Computed values

| Crystal | Space group | System | Method | Median group velocity of heat-carrying phonons along the direction of lowest thermal conductivity [km s⁻¹] | Median τ of heat-carrying phonons along the direction of lowest κ [ps] |
|---|---|---|---|---|---|
| AuAsO4 | C2/c, no. 15 | at 300 K | r²SCAN | 1.3 | 23 |